First-principles data

At the r²SCAN level, Ag6HfF12 (R-3) shows a resistivity times mean free path along worst axis of 189 ×10⁻¹⁶ Ω m² and a spin polarisation of current of -100 %.
According to r²SCAN, PdPtBi2 (P-3m1) has an electrons per atom (filled shells, Pd 4d) of 9.3, a band centre from the Fermi level (filled shells, Pd 4d) of -3.07 eV, an electrons per atom (filled shells, Pt 5d) of 9.1, a band centre from the Fermi level (filled shells, Pt 5d) of -3.39 eV, an electrons per atom (filled shells, Bi 6s) of 1.8 and a band centre from the Fermi level (filled shells, Bi 6s) of -11.11 eV.